According to rev-vdW-DF2, H₂O on Al/Co-terminated CoAl(110) with 6.6 preadsorbed AlCl per nm² (lateral cell area: 0.91 nm²) (remark: this method missed its lab check on clean surfaces; an adsorbed state may be short-lived) has an E_ads (negative if bound) of -0.35 eV and a change in adsorption energy relative to the clean surface (positive = weaker binding) of 0.10 eV.

At the ωB97M-V//r2SCAN+rVV10 level, AsH3 adsorbed on fluorinated monoclinic HfO2(001), with 7.6 bridging F per nm² (coverage 0.95 per nm², intact) (remark: not checked against measurements; one of several forms of this termination; the surface is metastable, as it has a lower form) shows an adsorption energy E_ads (negative = exothermic) of -0.76 eV.

At the RPBE-D3//r2SCAN+rVV10 level, CF₄ on the fluorinated rutile TiO₂(110) surface carrying 5.2 terminal and 5.2 bridging F atoms per nm² (adsorbed without dissociation, 0.87/nm²) (remark: not checked against measurements; depends on the slab's thickness; the surface is metastable, as it has a lower form) shows an adsorption energy E_ads (negative = exothermic) of -0.12 eV.

According to optB88-vdW//rev-vdW-DF2, Ru(CH2CHCHCH2)(PhEt) adsorbed on Ru(0001) precovered with 7.5 CO per nm² (1.59 nm² cell, PhEt: ethylbenzene) (remark: the same calculation in rev-vdW-DF2 missed its lab check on clean surfaces; an adsorbate's ring lies on the surface, and has nearly left its metal; an adsorbed state may be short-lived) has an E_ads (negative if bound) of -1.91 eV.

At the rev-vdW-DF2 level, Si3H8 adsorbed on Ru/Si-terminated CsCl-type RuSi(110) precovered with 6.2 CO per nm² (lateral cell area: 0.97 nm²) (remark: this method missed its lab check on clean surfaces; it may split as it lands) shows an E_ads (negative if bound) of -1.20 eV.

At the RPBE//rev-vdW-DF2 level, PF₃ adsorbed at 15.3 Si nm⁻² precoverage on the Ni-terminated δ-Ni₂Si(100) surface (axes b<a<c) (lateral cell area: 1.05 nm²) (remark: the same calculation in rev-vdW-DF2 missed its lab check on clean surfaces) shows an E_ads (negative if bound) of 0.16 eV.

According to RPBE//rev-vdW-DF2, SiH₃N(CH₃)₂ on NiSi(111) (Ni/Si termination) precovered by 1-dimethylamino-2-propoxide at 1.9 per nm² (1.54 nm² cell, dmap: 1-dimethylamino-2-propoxide) (remark: the same calculation in rev-vdW-DF2 missed its lab check on clean surfaces; an adsorbed state may be short-lived; the layer has a lower arrangement that the search missed) has an E_ads (negative if bound) of -0.15 eV.

According to RPBE-D3//r2SCAN+rVV10, Ta(NtBu)(NEt2)3 adsorbed on hydroxylated bixbyite In2O3(111), with 3.4 bridging OH per nm² (adsorbed without dissociation, 0.56/nm²) (remark: not checked against measurements) has an adsorption energy E_ads (negative = exothermic) of -1.35 eV.